Calculated properties

Within transition-state theory on HSE06-D3(BJ)//r2SCAN+rVV10, the reaction O-SiH3* + H2O → O-SiH2(OH)* + H2 (co-reactant's ligand exchange; following O-H* + SiH3(NiPr2) → O-SiH3* + HNiPr2; the grafted Si is bonded to one O of the surface) on hydroxylated α-cristobalite SiO2(101) with 4.9 single silanols per nm² (1.63 nm² cell) (remark: r2SCAN+rVV10 missed its lab check on barriers) is found to have a log k (base 10, s⁻¹) referenced to the adsorbed state, T = 300 °C of 0.0 and a log k (base 10, s⁻¹) referenced to the adsorbed state, T = 400 °C of 1.5.